DFT results

Within LDA, PtCl3I [C2/m, No. 12] (remark: doubtful: it includes the strain energy of another functional's geometry) is found to have a formation energy of -0.63 eV/atom.